First-principles data

1.5 HCl/nm² adsorbed on hydroxylated monoclinic ZrO2(-111) with an initial bridging-OH coverage of 4.5 nm⁻² (1.33 nm² cell) was studied in r²SCAN+rVV10 (remark: a rebuilt layer, which a real surface needn't reach; from a provisional projection), where its mean ICOHP of the intact back bonds to Zr before the modification (surface O bonded to 1 H of the added atoms) equals -2.55 eV and its mean ICOHP of the intact back bonds to Zr after the modification (surface O bonded to 1 H of the added atoms) equals -2.81 eV.